| formula | symmetry | system | functional | transition level above valence band (0/-1) [eV] | transition level below conduction band (0/-1) [eV] |
|---|---|---|---|---|---|
| HgIn4P4S | R3m | Mg on In's site, site 3a at 0 0 0.6 | HSE06 hybrid DFT | 0.04 | 1.13 |